Relaxed structures from a DFT study of interstitial H near the interface of Si2N2O on Si(001)

They can include metastable forms and reference structures, such as a clean host or a free molecule. Learned potentials proposed many of the starting structures, and made any amorphous part.

A periodic cell (H9N50O25Si161, charge -1), relaxed in r2SCAN:
245
Lattice="11.5491 0 0 0 11.5491 0 -0.0578 0.2343 28.0609" pbc="T T T"
O 7.359 7.484 0.122
N 11.322 0.23 0.177
N 3.495 3.332 0.36
Si 9.485 3.912 0.73
Si 6.531 11.482 0.677
Si 1.375 0.336 0.899
Si 5.092 3.7 0.926
Si 5.89 7.632 0.874
Si 1.357 7.773 0.923
Si 9.695 0.101 0.99
Si 10.473 7.812 1.002
Si 2.07 4.027 1.14
Si 1.895 9.815 2.045
Si 5.812 1.814 2.104
Si 9.619 5.874 2.087
Si 5.958 9.647 2.102
Si 5.582 5.712 2.191
Si 9.523 2.066 2.256
Si 9.754 9.681 2.257
Si 1.669 2.093 2.413
Si 1.92 5.983 2.371
Si 3.898 9.767 3.378
Si 3.808 1.93 3.482
Si 7.642 5.823 3.452
Si 7.62 2 3.59
Si 11.472 5.784 3.604
Si 7.782 9.627 3.57
Si 0.09 9.759 3.619
Si 11.359 2.054 3.743
Si 3.825 5.94 3.694
Si 7.695 0.044 4.905
Si 3.834 0.059 4.877
Si 3.836 3.892 4.87
Si 7.673 3.946 4.899
Si 7.682 7.717 4.914
Si 11.535 7.779 4.919
Si 3.868 7.911 4.915
Si 11.513 0.088 5.011
Si 11.477 3.957 5.053
Si 1.935 0.09 6.282
Si 5.76 0.077 6.252
Si 9.574 0.063 6.324
Si 1.933 3.91 6.27
Si 9.543 3.947 6.34
Si 5.746 3.952 6.252
Si 1.928 7.808 6.271
Si 5.77 7.821 6.301
Si 9.604 7.769 6.296
Si 1.934 2.008 7.644
Si 5.768 2.023 7.609
Si 1.948 5.849 7.604
Si 5.74 5.86 7.636
Si 1.908 9.729 7.648
Si 9.583 2.002 7.664
Si 9.589 5.859 7.684
Si 5.767 9.746 7.663
Si 9.576 9.701 7.678
Si -0.009 2.002 8.981
Si 3.855 2.038 8.992
Si 7.662 2.021 9.016
Si 0.018 5.83 8.965
Si 3.829 5.84 9.011
Si 7.656 5.857 9.025
Si -0.014 9.737 9.001
Si 3.836 9.742 9.019
Si 7.662 9.748 9.055
Si 0.02 7.772 10.28
Si 3.837 7.782 10.325
Si -0.006 0.117 10.383
Si 3.847 0.148 10.376
Si 7.667 0.14 10.421
Si 0.005 3.909 10.351
Si 3.825 3.923 10.407
Si 7.669 3.923 10.406
Si 7.653 7.791 10.354
Si 9.645 7.788 11.599
Si 9.62 0.145 11.749
Si 1.932 0.174 11.747
Si 9.642 3.918 11.724
Si 1.916 7.797 11.664
Si 5.73 7.753 11.707
Si 5.735 0.156 11.79
Si 1.883 3.902 11.776
Si 5.741 3.91 11.785
Si 1.889 5.887 13.032
Si 9.639 5.903 12.974
Si 1.948 9.742 12.981
Si 5.71 9.698 12.999
Si 9.638 9.684 12.958
Si 5.75 5.845 13.108
Si 9.661 2.045 13.184
Si 1.9 2.03 13.262
Si 5.723 2.05 13.264
Si 7.679 9.604 14.225
Si 0.024 9.827 14.282
Si 3.773 5.805 14.417
Si 7.768 5.845 14.356
Si 11.51 5.998 14.375
Si 3.817 9.693 14.392
Si 7.738 2.049 14.54
Si 3.792 2.045 14.718
Si -0.022 2.052 14.695
Si 7.725 11.479 15.553
Si 3.792 7.74 15.719
Si 7.64 7.763 15.692
Si 0.002 7.997 15.67
Si 7.852 4.033 15.864
Si 0.031 4.198 15.851
Si 3.782 11.503 15.886
Si 11.455 11.487 15.945
Si 3.84 4.076 16.055
Si 5.878 10.959 16.801
Si 5.69 7.083 16.923
Si 9.571 8.214 16.909
H 5.826 9.472 16.927
Si 5.938 4.725 16.978
Si 1.879 7.847 17.093
Si 9.374 11.112 17.166
Si 9.755 4.447 17.302
Si 1.837 4.638 17.329
Si 1.845 11.098 17.262
O 9.322 0.985 18.005
N 1.699 6.292 18.047
N 1.921 9.432 17.986
N 9.085 9.579 18.042
H 10.02 3.346 18.247
N 6.01 2.019 18.288
O 1.547 3.488 18.492
Si 9.785 6.577 18.467
N 1.948 0.643 18.608
O 5.314 7.205 18.558
N 6.321 4.721 18.688
Si 6.161 0.446 18.785
N 8.269 7.136 19.086
Si 6.557 3.154 19.344
Si 1.74 2.183 19.433
Si 8.819 1.399 19.48
Si 8.28 8.832 19.478
Si 5.518 5.933 19.578
N 4.846 11.116 19.612
Si 3.333 0.31 19.72
Si 1.123 6.535 19.7
N 11.026 7.024 19.66
Si 1.657 9.435 19.692
N 7.558 0.316 19.888
N 8.175 2.942 19.906
H 7.924 6.647 19.907
N 3.356 2.003 20.035
O 6.791 9.303 19.954
O 0.072 9.631 20.024
N 4.109 5.109 20.085
O 10.105 1.138 20.447
N 2.103 7.893 20.361
N 2.501 10.614 20.619
Si 4.125 3.368 20.705
Si 10.838 8.385 20.727
O 5.717 3.108 20.808
N 1.333 5.292 20.807
Si 5.498 9.953 20.754
N 0.777 2.477 20.932
O 6.313 6.45 20.945
N 9.216 8.767 20.954
Si 2.985 5.433 21.301
N 4.717 8.55 21.487
Si 7.498 0.278 21.592
Si 10.805 2.064 21.574
Si 8.36 3.23 21.606
O 9.979 3.477 21.747
Si 1.32 3.87 21.792
Si 3.061 8.099 21.835
N 3.033 3.832 21.912
N 6.019 11.093 21.996
H 7.642 4.405 22.075
Si 5.907 7.448 22.179
O -0.032 8.186 22.198
Si 2.401 10.76 22.287
N 8.717 10.951 22.377
N 8.009 1.74 22.471
Si 8.686 9.273 22.501
N 3.022 6.556 22.566
N 7.161 8.484 22.801
O 3.597 11.693 22.756
O 1.051 11.403 22.854
N 2.564 9.24 23.001
Si 5.128 0.297 23.215
N 10.732 1.431 23.213
Si 9.118 0.718 23.409
N 5.155 2.012 23.381
H 6.027 2.523 23.358
N 0.783 4.233 23.451
N 5.358 6.384 23.522
H 6.754 8.915 23.632
Si 11.095 8.061 23.758
Si 0.785 1.075 23.884
O 7.928 6.052 23.886
N 10.523 6.484 23.943
N 9.735 9.108 23.941
N 2.185 2.097 23.975
Si 3.756 5.956 24.029
Si 3.861 2.586 24.296
Si 11.303 5.087 24.435
N 3.479 4.293 24.464
Si 6.514 5.953 24.645
Si 1.874 3.649 24.673
Si 2.181 9.352 24.654
Si 9.2 5.938 24.832
N 5.405 11.341 24.822
N 0.87 8.205 24.865
N 8.517 11.565 24.921
N 9.857 4.346 25.033
H 1.77 10.687 24.972
H 5.207 10.398 25.131
O 6.54 4.446 25.238
Si 9.198 10.03 25.291
O 0.538 0.704 25.45
N 3.194 6.76 25.452
O 3.45 9.282 25.743
O 6.43 7.082 25.823
N 0.646 5.532 25.893
Si 1.496 6.976 25.898
N 4.116 2.06 25.973
Si 5.406 0.959 26.073
O 8.064 9.188 26.12
N 6.849 1.943 26.163
N 9.779 1.736 26.348
N 1.614 3.229 26.347
O 8.921 6.686 26.253
O 10.396 10.483 26.309
Si 8.246 0.973 26.378
Si 9.747 3.43 26.46
Si 10.962 0.472 26.551
Si 6.863 3.61 26.612
Si 7.701 7.7 26.621
Si 3.539 7.938 26.668
Si 2.933 2.428 27.146
Si 0.783 4.415 27.264
N 8.355 3.879 27.382
N 1.975 7.678 27.411
O 5.435 11.643 27.466
O 5.772 4.24 27.586
H 10.018 8.187 27.65
N 10.775 3.979 27.711
O 4.706 8.028 27.75
O 2.403 1.009 27.797
N 8.132 0.281 28.017

A periodic cell (H9N50O25Si161, charge -1), relaxed in r2SCAN:
245
Lattice="11.5491 0 0 0 11.5491 0 -0.0578 0.2343 28.0609" pbc="T T T"
O 7.359 7.482 0.108
N 11.328 0.217 0.169
N 3.506 3.308 0.349
Si 9.499 3.9 0.728
Si 6.54 11.469 0.654
Si 1.379 0.322 0.893
Si 5.102 3.688 0.908
Si 5.895 7.635 0.864
Si 1.373 7.764 0.911
Si 9.702 0.09 0.98
Si 10.485 7.804 0.995
Si 2.086 4.009 1.133
Si 1.901 9.804 2.046
Si 5.82 1.802 2.093
Si 9.628 5.867 2.081
Si 5.967 9.645 2.101
Si 5.586 5.706 2.175
Si 9.533 2.054 2.254
Si 9.762 9.672 2.254
Si 1.676 2.08 2.41
Si 1.93 5.97 2.361
Si 7.646 5.817 3.442
Si 3.903 9.761 3.381
Si 3.815 1.919 3.479
Si 7.626 1.989 3.586
Si 11.481 5.776 3.598
Si 7.791 9.623 3.572
Si 0.096 9.75 3.622
Si 11.367 2.044 3.744
Si 3.833 5.93 3.686
Si 3.836 0.052 4.885
Si 3.839 3.884 4.866
Si 7.674 3.941 4.892
Si 7.686 7.708 4.912
Si -0.009 7.768 4.92
Si 3.873 7.899 4.914
Si 7.704 11.587 4.913
Si 11.518 0.081 5.017
Si 11.481 3.951 5.051
Si 5.748 3.946 6.249
Si 1.934 0.084 6.297
Si 5.763 0.072 6.258
Si 9.583 0.058 6.338
Si 1.935 3.905 6.272
Si 9.544 3.945 6.337
Si 1.932 7.795 6.274
Si 5.774 7.812 6.301
Si 9.608 7.758 6.299
Si 5.768 2.022 7.612
Si 1.947 5.838 7.615
Si 5.741 5.852 7.639
Si 1.93 2.01 7.655
Si 9.586 2.008 7.671
Si 9.591 5.85 7.693
Si 1.908 9.712 7.657
Si 5.768 9.736 7.665
Si 9.582 9.687 7.687
Si -0.012 2.019 9.001
Si 3.856 2.041 8.998
Si 7.662 2.024 9.02
Si 0.018 5.817 8.985
Si 3.831 5.835 9.019
Si 7.654 5.851 9.033
Si -0.011 9.71 9.021
Si 3.837 9.733 9.024
Si 7.662 9.739 9.057
Si 0.015 7.743 10.322
Si 3.835 7.775 10.336
Si -0.009 0.114 10.37
Si 3.847 0.146 10.372
Si 7.666 0.137 10.414
Si 0.004 3.918 10.405
Si 3.828 3.923 10.424
Si 7.667 3.921 10.421
Si 7.646 7.785 10.363
Si 9.621 7.759 11.631
Si 9.622 0.131 11.734
Si 1.924 0.187 11.729
Si 1.927 7.783 11.697
Si 5.726 7.754 11.721
Si 5.736 0.152 11.784
Si 1.905 3.922 11.823
Si 5.741 3.906 11.806
Si 9.619 3.918 11.769
Si 5.704 9.705 13.005
Si 9.632 9.681 12.952
Si 1.919 9.765 12.96
Si 5.751 5.844 13.129
Si 1.936 5.899 13.121
Si 9.583 5.896 13.051
Si 9.661 2.008 13.187
Si 1.904 2.022 13.271
Si 5.729 2.036 13.271
Si 7.681 9.581 14.221
Si 0.01 9.852 14.28
Si 11.5 6.028 14.381
Si 3.778 9.733 14.358
Si 7.742 1.972 14.547
Si 3.857 5.835 14.531
Si 7.692 5.83 14.467
Si 3.799 2.013 14.73
Si -0.022 2.066 14.694
Si 7.664 11.4 15.618
Si 3.796 7.841 15.741
Si -0.005 8.026 15.669
Si 0.008 4.226 15.834
Si 7.607 7.792 15.751
Si 7.842 3.95 15.894
Si 3.797 11.47 15.938
Si 11.442 11.518 15.941
Si 3.82 4.035 16.109
Si 9.578 8.252 16.914
Si 5.848 10.723 16.92
Si 1.868 7.904 17.093
Si 5.661 8.215 17.101
Si 5.933 3.74 17.229
Si 9.381 11.149 17.186
Si 9.754 4.457 17.317
Si 1.791 4.685 17.325
Si 1.812 11.142 17.287
O 9.334 1.039 18.018
N 1.71 6.338 18.03
N 1.898 9.476 17.992
N 9.141 9.614 18.059
N 6.161 2.257 18.204
H 10.066 3.369 18.264
O 5.368 7.229 18.408
O 1.394 3.559 18.471
Si 9.807 6.612 18.467
N 1.867 0.713 18.618
N 6.326 4.726 18.648
Si 6.176 0.583 18.709
N 8.296 7.17 19.088
Si 1.658 2.269 19.41
H 4.484 9.237 19.371
Si 8.861 1.471 19.505
Si 6.659 3.286 19.5
Si 5.535 6.002 19.468
Si 8.311 8.867 19.488
N 11.063 7.082 19.633
N 4.884 11.509 19.606
Si 3.315 0.464 19.683
Si 1.155 6.585 19.696
Si 1.731 9.474 19.712
N 7.52 0.484 19.846
N 3.307 2.174 19.904
H 7.94 6.686 19.908
O 6.834 9.403 19.882
N 8.249 3.032 19.986
N 4.124 5.189 20.045
O 0.153 9.682 20.087
N 2.153 7.919 20.369
O 10.129 1.178 20.467
Si 5.301 9.871 20.452
N 2.604 10.681 20.594
Si 4.108 3.461 20.654
Si 10.887 8.424 20.73
O 5.692 3.112 20.811
N 1.352 5.332 20.791
N 0.77 2.533 20.949
O 6.328 6.472 20.863
N 9.265 8.792 20.946
Si 3.003 5.497 21.291
Si 7.412 0.259 21.553
Si 10.82 2.087 21.62
N 4.741 8.518 21.593
Si 8.385 3.236 21.713
O 9.992 3.494 21.849
Si 1.342 3.923 21.797
N 3.06 3.891 21.898
Si 3.101 8.102 21.876
N 5.941 11.043 21.902
H 7.625 4.393 22.17
Si 5.931 7.43 22.167
O -0.005 8.157 22.195
Si 2.422 10.793 22.268
N 8.649 10.941 22.341
N 7.984 1.722 22.47
Si 8.688 9.262 22.489
N 3 6.562 22.604
N 7.154 8.511 22.769
O 1.05 11.429 22.8
O 3.568 11.734 22.821
N 2.54 9.27 22.978
H 6.568 9.319 23.008
Si 5.136 0.278 23.159
N 10.714 1.403 23.223
Si 9.088 0.687 23.384
N 5.153 2.003 23.356
H 6.025 2.512 23.385
N 0.801 4.263 23.452
N 5.383 6.3 23.477
Si 11.119 8.064 23.753
Si 0.781 1.063 23.875
O 7.951 6.089 23.87
N 9.763 9.124 23.914
N 2.165 2.108 23.952
Si 3.779 5.931 24.027
N 10.536 6.495 23.96
Si 3.853 2.558 24.272
Si 11.317 5.099 24.445
N 3.491 4.271 24.47
Si 6.533 5.944 24.624
Si 2.189 9.367 24.638
Si 1.883 3.651 24.672
Si 9.208 5.942 24.834
N 5.467 11.337 24.77
N 0.895 8.201 24.859
N 8.523 11.551 24.909
N 9.869 4.35 25.036
H 1.761 10.695 24.961
H 5.434 10.368 25.055
O 6.605 4.44 25.228
Si 9.203 10.016 25.275
O 0.55 0.696 25.445
N 3.228 6.746 25.456
O 3.457 9.285 25.72
O 6.42 7.065 25.81
N 4.112 2.015 25.947
N 0.668 5.53 25.9
Si 1.526 6.973 25.89
Si 5.422 0.934 26.036
O 8.079 9.174 26.112
N 6.859 1.934 26.154
N 9.788 1.729 26.339
N 1.621 3.215 26.343
O 8.912 6.672 26.259
O 10.401 10.474 26.297
Si 8.256 0.963 26.361
Si 10.968 0.461 26.54
Si 9.76 3.422 26.457
Si 6.883 3.599 26.604
Si 7.689 7.692 26.602
Si 3.56 7.948 26.65
Si 2.943 2.403 27.129
Si 0.798 4.404 27.262
N 8.369 3.863 27.388
N 1.998 7.682 27.404
O 5.459 11.617 27.434
O 5.777 4.224 27.565
H 10.025 8.182 27.645
N 10.79 3.969 27.71
O 4.717 8.056 27.743
O 2.409 0.991 27.795
N 8.144 0.271 28.006

A periodic cell (H9N50O25Si161, charge -1), relaxed in r2SCAN:
245
Lattice="11.5491 0 0 0 11.5491 0 -0.0578 0.2343 28.0609" pbc="T T T"
O 7.36 7.486 0.104
N 11.326 0.233 0.176
N 3.505 3.336 0.369
Si 9.495 3.912 0.73
Si 6.54 11.489 0.682
Si 1.383 0.336 0.896
Si 5.105 3.702 0.929
Si 5.896 7.633 0.868
Si 1.369 7.772 0.912
Si 9.7 0.097 0.989
Si 10.482 7.804 0.991
Si 2.079 4.024 1.152
Si 1.901 9.809 2.037
Si 5.82 1.812 2.111
Si 9.627 5.869 2.084
Si 5.964 9.644 2.099
Si 5.591 5.711 2.188
Si 9.758 9.67 2.249
Si 9.527 2.059 2.255
Si 1.675 2.085 2.416
Si 1.927 5.983 2.369
Si 7.649 5.808 3.449
Si 3.899 9.751 3.375
Si 3.81 1.912 3.486
Si 7.628 1.983 3.597
Si 11.479 5.77 3.598
Si 7.788 9.61 3.567
Si 0.096 9.741 3.611
Si 11.362 2.035 3.744
Si 3.83 5.924 3.691
Si 3.836 3.875 4.869
Si 7.675 3.931 4.9
Si 7.685 7.697 4.912
Si -0.011 7.759 4.913
Si 3.868 7.89 4.912
Si 3.828 11.585 4.879
Si 7.7 11.57 4.909
Si 11.516 0.064 5.007
Si 11.479 3.941 5.049
Si 5.745 3.927 6.249
Si 5.754 11.593 6.247
Si 1.928 0.058 6.292
Si 1.931 3.885 6.272
Si 9.547 3.926 6.338
Si 9.61 7.739 6.291
Si 1.926 7.774 6.27
Si 5.768 7.791 6.294
Si 9.585 11.579 6.327
Si 1.924 1.982 7.647
Si 5.759 1.989 7.597
Si 1.941 5.818 7.612
Si 5.736 5.833 7.634
Si 9.59 1.976 7.654
Si 9.592 5.833 7.686
Si 1.9 9.685 7.654
Si 5.758 9.709 7.656
Si 9.582 9.661 7.678
Si -0.016 1.984 8.993
Si 3.849 2.004 8.988
Si 7.66 1.972 8.985
Si 0.012 5.79 8.983
Si 3.825 5.805 9.014
Si 7.654 5.825 9.019
Si -0.017 9.672 9.02
Si 3.829 9.694 9.019
Si 7.658 9.697 9.035
Si 0.008 7.708 10.33
Si 3.826 7.738 10.34
Si 3.837 0.106 10.361
Si -0.003 3.884 10.392
Si 3.818 3.886 10.408
Si 7.664 3.87 10.364
Si 7.647 7.755 10.357
Si -0.015 11.624 10.361
Si 7.662 11.635 10.384
Si 9.612 7.705 11.639
Si 1.915 0.145 11.723
Si 5.757 3.859 11.747
Si 9.591 3.859 11.722
Si 1.92 7.729 11.708
Si 5.727 7.704 11.709
Si 9.608 11.615 11.711
Si 5.737 0.098 11.754
Si 1.896 3.893 11.81
Si 9.555 5.809 13.02
Si 9.646 9.631 12.963
Si 1.918 9.723 12.959
Si 5.696 9.658 12.991
Si 9.634 1.95 13.135
Si 1.921 5.849 13.143
Si 5.753 5.772 13.082
Si 5.738 1.995 13.207
Si 1.886 1.985 13.251
Si 7.675 9.532 14.206
Si 0.027 9.799 14.308
Si 7.671 5.761 14.445
Si 11.458 5.935 14.372
Si 3.775 9.694 14.362
Si 7.729 1.934 14.513
Si 3.873 5.776 14.509
Si 11.474 2.005 14.644
Si 3.828 1.995 14.654
Si 11.493 7.936 15.643
Si 7.669 11.365 15.59
Si 7.598 7.733 15.725
Si 3.828 7.778 15.707
Si 11.512 4.107 15.808
Si 7.804 3.887 15.896
Si 3.822 11.496 15.882
Si 11.448 11.504 15.94
Si 3.793 3.961 16.067
Si 1.818 6.9 16.528
Si 9.551 8.217 16.898
Si 5.852 10.704 16.895
Si 5.666 8.19 17.06
Si 5.877 3.661 17.213
Si 9.377 11.121 17.165
Si 9.726 4.405 17.3
Si 1.758 4.509 17.26
Si 1.863 11.301 17.258
H 2.499 9.009 17.539
O 9.296 1.004 18.014
N 9.102 9.59 18.048
N 1.647 6.079 18.083
N 2.064 9.767 18.057
N 6.084 2.201 18.275
H 10.042 3.348 18.282
O 5.331 7.289 18.439
O 1.43 3.463 18.509
Si 9.775 6.583 18.453
N 6.293 4.701 18.613
Si 6.16 0.507 18.728
N 1.917 0.742 18.664
N 8.271 7.156 19.104
Si 5.503 5.992 19.419
Si 8.858 1.476 19.49
Si 1.729 2.243 19.484
Si 6.641 3.282 19.503
Si 8.306 8.855 19.474
N 11.032 7.062 19.628
N 4.859 11.237 19.614
Si 3.314 0.373 19.733
Si 1.121 6.55 19.662
Si 1.692 9.515 19.695
N 7.506 0.494 19.882
H 7.933 6.678 19.934
O 6.826 9.401 19.942
N 3.382 2.077 20.027
N 8.241 3.034 19.974
N 4.112 5.16 20.015
O 0.101 9.672 20.004
N 2.13 7.938 20.3
O 10.132 1.206 20.461
Si 4.129 3.444 20.691
Si 10.867 8.419 20.699
Si 5.515 10.031 20.747
N 2.528 10.676 20.661
N 1.332 5.349 20.826
O 6.273 6.488 20.832
O 5.725 3.155 20.859
N 9.248 8.813 20.935
N 0.816 2.517 21.002
Si 2.998 5.502 21.251
N 4.734 8.613 21.44
Si 7.494 0.354 21.594
Si 10.842 2.104 21.616
Si 8.421 3.284 21.688
O 10.031 3.525 21.812
Si 1.348 3.94 21.818
Si 3.076 8.156 21.795
N 3.067 3.916 21.905
N 6.026 11.152 21.997
H 7.677 4.453 22.134
Si 5.913 7.469 22.103
O -0.014 8.209 22.177
Si 2.423 10.804 22.323
N 8.716 10.996 22.343
N 8.033 1.787 22.499
N 3.059 6.615 22.523
Si 8.696 9.31 22.472
N 7.18 8.489 22.742
O 3.611 11.731 22.817
O 1.067 11.438 22.879
N 2.585 9.268 22.995
Si 5.149 0.333 23.241
N 10.745 1.449 23.236
Si 9.134 0.734 23.415
N 5.178 2.047 23.398
H 6.051 2.556 23.407
N 0.815 4.289 23.47
N 5.384 6.403 23.469
H 6.797 8.834 23.624
Si 11.106 8.086 23.737
Si 0.808 1.112 23.907
O 7.947 6.074 23.866
N 10.534 6.512 23.944
N 9.742 9.141 23.911
N 2.2 2.146 23.975
Si 3.775 5.994 23.991
Si 3.878 2.62 24.306
Si 11.319 5.122 24.45
N 3.507 4.332 24.461
Si 6.526 5.98 24.614
Si 2.197 9.366 24.649
Si 1.9 3.696 24.687
Si 9.208 5.955 24.824
N 5.443 11.362 24.836
N 0.878 8.226 24.85
N 8.524 11.578 24.911
N 9.872 4.367 25.029
H 1.776 10.697 24.971
H 5.231 10.42 25.138
O 6.556 4.48 25.233
Si 9.212 10.046 25.277
N 3.205 6.797 25.415
O 0.571 0.74 25.472
O 3.466 9.309 25.74
O 6.435 7.124 25.78
N 0.654 5.559 25.908
Si 1.509 7 25.886
N 4.126 2.081 25.976
Si 5.419 0.982 26.083
O 8.085 9.2 26.11
N 6.862 1.965 26.157
O 8.915 6.693 26.245
N 9.789 1.749 26.337
O 10.419 10.501 26.283
Si 8.255 0.987 26.374
N 1.636 3.262 26.351
Si 9.759 3.444 26.455
Si 10.976 0.489 26.551
Si 6.876 3.633 26.606
Si 7.702 7.716 26.606
Si 3.555 7.956 26.653
Si 2.942 2.442 27.152
Si 0.794 4.434 27.276
N 8.368 3.894 27.376
N 1.994 7.692 27.398
O 5.439 11.667 27.474
O 5.778 4.243 27.583
H 10.027 8.179 27.639
N 10.787 3.983 27.709
O 4.72 8.028 27.735
O 2.404 1.021 27.791
N 8.139 0.287 28.008

A periodic cell (H9N50O25Si161, net moment 1 μB), relaxed in r2SCAN:
245
Lattice="11.5491 0 0 0 11.5491 0 -0.0578 0.2343 28.0609" pbc="T T T"
O 7.356 7.481 0.12
N 11.319 0.228 0.175
N 3.494 3.334 0.363
Si 9.485 3.907 0.723
Si 6.532 11.48 0.675
Si 1.375 0.333 0.899
Si 5.095 3.699 0.922
Si 5.887 7.63 0.873
Si 1.357 7.77 0.916
Si 9.694 0.097 0.99
Si 10.472 7.808 0.996
Si 2.068 4.024 1.145
Si 1.893 9.81 2.042
Si 5.811 1.81 2.102
Si 9.617 5.869 2.079
Si 5.956 9.645 2.1
Si 5.581 5.708 2.188
Si 9.52 2.062 2.253
Si 9.751 9.674 2.254
Si 1.666 2.088 2.415
Si 1.918 5.982 2.369
Si 7.64 5.815 3.446
Si 3.894 9.761 3.375
Si 3.804 1.921 3.482
Si 7.618 1.992 3.59
Si 11.468 5.778 3.599
Si 7.78 9.62 3.568
Si 0.087 9.751 3.616
Si 11.354 2.046 3.743
Si 3.823 5.931 3.691
Si 3.827 0.049 4.879
Si 3.831 3.884 4.867
Si 7.668 3.94 4.895
Si 7.677 7.707 4.909
Si 11.53 7.77 4.915
Si 3.865 7.902 4.91
Si 7.692 11.583 4.905
Si 11.508 0.079 5.011
Si 11.472 3.951 5.049
Si 5.74 3.943 6.248
Si 1.926 0.076 6.286
Si 5.754 0.065 6.252
Si 1.927 3.9 6.268
Si 9.537 3.941 6.336
Si 1.924 7.795 6.265
Si 5.766 7.81 6.296
Si 9.598 7.758 6.292
Si 9.57 11.599 6.326
Si 1.925 1.998 7.642
Si 5.76 2.013 7.604
Si 1.941 5.839 7.601
Si 5.733 5.85 7.632
Si 9.575 1.996 7.658
Si 9.582 5.851 7.681
Si 1.9 9.707 7.65
Si 5.761 9.731 7.661
Si 9.571 9.684 7.679
Si 3.848 2.027 8.988
Si 7.654 2.012 9.01
Si 11.529 1.995 8.977
Si 0.011 5.82 8.963
Si 3.821 5.829 9.008
Si 7.648 5.846 9.021
Si 3.83 9.724 9.018
Si 11.528 9.705 9.008
Si 7.655 9.731 9.054
Si -0.004 3.906 10.348
Si 0.005 7.742 10.307
Si 3.827 7.765 10.329
Si -0.015 0.099 10.363
Si 3.839 0.135 10.367
Si 7.66 0.128 10.41
Si 3.817 3.913 10.403
Si 7.661 3.913 10.401
Si 7.644 7.774 10.358
Si 9.62 7.746 11.627
Si 9.616 0.117 11.728
Si 1.917 0.166 11.726
Si 9.632 3.908 11.72
Si 5.721 7.735 11.71
Si 1.913 7.773 11.683
Si 5.728 0.144 11.779
Si 1.875 3.9 11.771
Si 5.733 3.899 11.78
Si 9.594 5.861 13.022
Si 1.922 9.744 12.967
Si 5.701 9.688 12.99
Si 9.625 9.664 12.954
Si 9.679 2.019 13.147
Si 5.742 5.827 13.115
Si 1.898 5.863 13.066
Si 1.881 2.022 13.236
Si 5.723 2.037 13.251
Si 7.664 9.571 14.221
Si 0.007 9.829 14.282
Si 7.706 5.785 14.428
Si 11.495 5.989 14.377
Si 3.795 9.71 14.362
Si 7.765 2.021 14.491
Si 3.806 5.795 14.462
Si 3.77 2.049 14.684
Si -0.027 2.052 14.684
Si 7.747 11.463 15.527
Si 7.641 7.737 15.709
Si 3.736 7.775 15.697
Si -0.018 7.995 15.662
Si 0.013 4.195 15.849
Si 7.822 3.938 15.911
Si 3.751 11.517 15.863
Si 11.446 11.5 15.94
Si 3.827 4.048 16.096
Si 5.873 11.04 16.767
Si 5.637 7.231 16.88
Si 9.568 8.225 16.915
Si 1.847 7.857 17.09
H 5.832 9.569 17.066
Si 9.377 11.136 17.169
Si 5.912 3.734 17.264
Si 9.747 4.434 17.317
Si 1.81 4.643 17.333
Si 1.827 11.11 17.262
O 9.294 1.017 18.015
N 1.687 6.3 18.043
N 1.912 9.445 17.978
N 9.091 9.601 18.039
N 6.076 2.245 18.302
H 10.066 3.36 18.282
O 1.512 3.501 18.499
Si 9.774 6.584 18.47
O 5.278 7.174 18.498
N 1.936 0.658 18.609
Si 6.149 0.555 18.741
N 6.352 4.706 18.693
N 8.257 7.156 19.084
Si 1.736 2.201 19.431
Si 8.856 1.46 19.502
Si 5.507 5.924 19.523
Si 8.29 8.852 19.469
Si 6.656 3.267 19.553
N 4.865 11.205 19.576
Si 3.321 0.33 19.709
Si 1.115 6.545 19.698
N 11.02 7.036 19.658
Si 1.661 9.444 19.685
N 7.496 0.488 19.881
H 7.911 6.677 19.91
O 6.812 9.386 19.921
N 3.375 2.032 19.991
N 8.259 3.016 19.998
O 0.081 9.647 20.025
N 4.114 5.088 20.056
N 2.107 7.901 20.346
O 10.125 1.148 20.46
N 2.528 10.616 20.606
Si 4.12 3.377 20.716
Si 10.842 8.4 20.725
Si 5.51 10.005 20.731
N 1.336 5.298 20.798
N 0.804 2.474 20.942
O 5.72 3.099 20.891
O 6.288 6.459 20.894
N 9.222 8.79 20.94
Si 2.99 5.442 21.278
N 4.729 8.582 21.436
Si 7.487 0.337 21.599
Si 10.849 2.045 21.604
Si 8.446 3.261 21.712
O 10.06 3.479 21.811
Si 1.323 3.885 21.8
Si 3.078 8.116 21.812
N 3.036 3.847 21.91
N 6.015 11.134 21.98
Si 5.906 7.46 22.144
H 7.714 4.439 22.155
O -0.028 8.194 22.191
Si 2.418 10.767 22.28
N 8.706 10.976 22.342
N 8.034 1.766 22.507
N 3.05 6.57 22.534
Si 8.683 9.293 22.485
O 3.603 11.726 22.722
N 7.163 8.49 22.767
O 1.069 11.412 22.842
N 2.592 9.249 22.99
Si 5.124 0.315 23.219
N 10.75 1.403 23.228
Si 9.131 0.707 23.421
N 5.16 2.027 23.392
H 6.04 2.525 23.428
N 0.793 4.248 23.452
N 5.37 6.397 23.498
H 6.78 8.858 23.639
Si 11.095 8.072 23.752
Si 0.81 1.066 23.902
O 7.935 6.07 23.881
N 10.525 6.495 23.943
N 9.732 9.125 23.919
N 2.193 2.109 23.976
Si 3.765 5.969 24.014
Si 3.867 2.598 24.312
Si 11.307 5.097 24.435
N 3.487 4.306 24.458
Si 6.518 5.963 24.634
Si 2.195 9.354 24.645
Si 1.88 3.663 24.679
Si 9.202 5.942 24.833
N 5.395 11.344 24.816
N 0.875 8.216 24.851
H 1.792 10.694 24.947
N 8.51 11.556 24.913
N 9.86 4.349 25.022
H 5.205 10.398 25.122
O 6.544 4.453 25.225
Si 9.199 10.026 25.289
N 3.196 6.778 25.428
O 0.561 0.698 25.464
O 3.456 9.29 25.74
O 6.428 7.091 25.811
N 0.653 5.536 25.887
Si 1.5 6.984 25.888
N 4.12 2.067 25.98
Si 5.406 0.96 26.074
N 6.851 1.943 26.148
O 8.069 9.181 26.113
N 9.784 1.732 26.325
N 1.62 3.236 26.346
O 8.917 6.68 26.255
O 10.403 10.482 26.295
Si 8.247 0.972 26.373
Si 9.75 3.427 26.45
Si 10.968 0.47 26.552
Si 6.864 3.611 26.602
Si 7.699 7.697 26.622
Si 3.543 7.943 26.662
Si 2.933 2.431 27.153
Si 0.784 4.419 27.266
N 8.357 3.874 27.37
N 1.979 7.679 27.401
O 5.44 11.639 27.461
O 5.77 4.233 27.576
H 10.017 8.187 27.644
N 10.776 3.976 27.701
O 4.709 8.025 27.743
O 2.401 1.01 27.796
N 8.134 0.282 28.01
